Simulation summary

DFT-r2SCAN run on hexagonal Pd3Au3Ga2 (P-62m) finished: ΔHf = -0.37 eV/atom
DFT-r2SCAN run on orthorhombic Ag8Au2Sn2Bi3Sb (Fmm2) finished: ΔHf = 0.13 eV/atom
rev-vdW-DF2 run on monoclinic Ge6TeSe5 (Cm) (remark: doubtful: it includes the strain energy of another functional's geometry) finished: ΔHf = -0.25 eV/atom
DFT-r2SCAN run on hexagonal Hf3Ti3GeSi2 (P-62m) finished: ΔHf = -0.77 eV/atom
DFT-PBEsol run on CsRbNbI6 (F-43m) finished: ΔHf = -1.14 eV/atom
r2SCAN+D3(BJ)-ATM run on triclinic FrSnTe3 (P-1) finished: ΔHf = -0.57 eV/atom
DFT-HSE06 run on tetragonal Sr2Au3Zn4Sn (P-4m2) finished: ΔHf = -0.47 eV/atom
DFT (LDA) run on orthorhombic TiPdAu2 (Pmmn) (remark: doubtful: it includes the strain energy of another functional's geometry) finished: ΔHf = -0.48 eV/atom
DFT-PBEsol run on tetragonal Cr2C (I4/mcm) finished: ΔHf = -0.04 eV/atom
DFT-r2SCAN run on tetragonal Fe2Co2Pd (I4/mmm) finished: ΔHf = -0.08 eV/atom
mBEEF run on orthorhombic Mg2Au3Ag3 (Immm) (remark: doubtful: it includes the strain energy of another functional's geometry) finished: ΔHf = -0.33 eV/atom
DFT-r2SCAN run on monoclinic Y4Ga3Au (Cm) finished: ΔHf = -0.79 eV/atom
DFT-r2SCAN run on hexagonal NbMoRuC (P-6m2) finished: ΔHf = -0.20 eV/atom
DFT-r2SCAN run on Ba5Sr4 (I4/mmm) finished: ΔHf = 0.00 eV/atom
DFT-HSE06 run on HfNi3Zn2 (P-3m1) (remark: doubtful: it includes the strain energy of another functional's geometry) finished: ΔHf = -0.33 eV/atom
DFT-r2SCAN run on monoclinic Ge3Si4C3 (Cm) finished: ΔHf = 0.23 eV/atom
DFT-HSE06 run on triclinic Be2GeSiAsP3 (P1) finished: ΔHf = -0.36 eV/atom
PET-OMat-S (machine-learned potential) run on tetragonal ScAgTe2 (P-421m) finished: ΔHf = -0.79 eV/atom
SevenNet-0 (machine-learned potential) run on monoclinic AuBiO2 (P21/m) finished: ΔHf = -0.82 eV/atom
SG4 run on triclinic Hg2ZnCd3S2Se4 (P1) finished: ΔHf = -0.43 eV/atom
SevenNet-0 (machine-learned potential) run on Sr2Zr2Sb2OF2 (I4/mmm) finished: ΔHf = -2.24 eV/atom
MS-B86bl run on tetragonal LaIr2Al2 (P4/nmm) (remark: doubtful: it includes the strain energy of another functional's geometry) finished: ΔHf = -0.85 eV/atom
DFT-r2SCAN run on HfZr3V3N7 (R3m) finished: ΔHf = -1.53 eV/atom
DFT-PBEsol run on ScZrRuCo (P4mm) finished: ΔHf = -0.50 eV/atom